DFT results

Calculations on Hf5GaSn3 (P63/mcm) (-1.5% uniaxial strain along [1-100]) with PBEsol yield a density of states within about 0.4 eV of the Fermi level of 0.550 states/eV per atom, an energy relative to the unstrained cell of 3.027 meV/atom and a uniaxial stress, positive in tension of -3.199 GPa.

With PBEsol, we obtain for Cd4SSe2Te (P3m1) (+1% biaxial strain in the (0001) plane) a strain normal to the (0001) plane of -0.942 %.